Simulation summary

When LaIn2Al (space group P4/mmm) is calculated with HSE (remark: doubtful), the average v_F is 5.508 10⁵ m/s.